Simulation summary

Calculations on the gas-phase ion-pair formation e⁻ + InMe3(thf) → InMe2(thf)⁺ + CH3⁻ + e⁻ (thf: tetrahydrofuran) with ωB97M-V//ωB97X-D3(BJ) (remark: not checked against measurements) yield a thermochemical threshold at 0 K of 7.63 eV.
With CCSD(T)//ωB97X-D3(BJ), we obtain for the gas-phase dissociative electron attachment e⁻ + BH2(NHMe) → BH(NHMe)⁻ + H (remark: not checked against measurements) a thermochemical threshold at 0 K of 4.50 eV.
Calculations on the ionizing collision of an electron with a free SnCl$_4$ molecule producing SnCl$_3$ + Cl⁺ + 2e with PBE0-D3(BJ)//ωB97X-D3(BJ) (remark: not checked against measurements) yield a thermochemical threshold at 0 K of 16.45 eV.
Calculations on the gas-phase dissociative electron attachment e⁻ + Mo(tBu)F5 → MoF5 + tBu⁻ with ωB97M-V//ωB97X-D3(BJ) (remark: not checked against measurements) yield a thermochemical threshold at 0 K of 1.02 eV.